First-principles data

Q: What does DFT-PBE give for the (11-20) face of ordered PbS0.8Se0.2 (#166) (8.4 Å thick) (remark: doubtful: it includes the strain energy of another functional's geometry)?
A: The surface energy is 0.23 J/m^2.

Task: estimate the DFT-r2SCAN result for Ga substituting for Al in AlCu (R-3m) (1 in 16) (remark: doubtful: it includes the strain energy of another functional's geometry).
Answer: substitutional energy 0.24 eV